Computed values

[GGA-PBEsol] Cd2PCl [R3m, rhombohedral], V_{Cl}^0 center, 28-atom cell, from the pure elements: formation energy = 2.39 eV
[r²SCAN] half-Heusler TiCoSb [F-43m, cubic], H_{i}^0 center, 24-atom cell, from the pure elements: formation energy = 1.31 eV
[SevenNet-l3i5 (machine-learned potential)] orthorhombic perovskite BaPbO3, V_{O}^0 center (5-fold site), 30-atom cell, from the pure elements: formation energy = 1.25 eV
[r²SCAN] fcc Cu, H_{i}^0 center, 27-atom cell, from the pure elements: formation energy = 0.48 eV
[MACE-MPA-0+D3(BJ) (machine-learned potential)] ordered Sc0.8In0.2N [I4/m, tetragonal], V_{Sc}^0 center, 30-atom cell, from the pure elements: formation energy = 8.28 eV
[GGA-PBEsol] ZnSiAs2 [I212121, orthorhombic], Zn_{Si}^0 center, under -1% of biaxial strain in the (100) plane (on the ordered crystal's own axes), 32-atom cell, from the pure elements: formation energy = 1.00 eV
[r²SCAN+rVV10] CaPbMo2O8 [I-4, tetragonal], Ca_{Mo}^0 center (site 2 of 2), 24-atom cell, from the pure elements (remark: doubtful: it includes the strain energy of another functional's geometry): formation energy = 4.55 eV
[GGA-PBE] CoNi3Si8 [Pmmm, orthorhombic], Co_{i}^0 center, 24-atom cell, from the pure elements (remark: doubtful: it includes the strain energy of another functional's geometry): formation energy = 0.50 eV